Simulation summary

GGA-PBEsol gives a Mn-on-Ni substitution (Mn_Ni) (next to 4 Fe and 8 Ni) in Ni5PdPtFe (P4/mmm) (1 out of 20) a density of electronic states g(E) within roughly 0.4 eV on either side of the Fermi level of 1.173 states/eV per atom, a spin polarization around the Fermi energy of -36.23 %, a total magnetic moment per cell of 28.22 μB and a maximum atom-resolved spin moment of 3.121 μB.
r2SCAN+rVV10 predicts that Fe substituting for Ru in Sc3Ru2Co (C2/m) (1 in 8) (remark: doubtful: it includes the strain energy of another functional's geometry) has a substitution energy of 0.83 eV.
GGA-PBEsol predicts that a C-on-N substitution (C_N) (site 2 of 7) in Al3B4N7 (R3m) (4.76% C-doped) has a computed largest gap near EF of 2.514 eV and a computed energy separation between the highest filled and lowest empty states of 0.000 eV.
vdW-DF-C09 gives the (010) surface of Ag3O4 (P21/c) (9.2 Å film) a vacuum work function of 6.26 eV.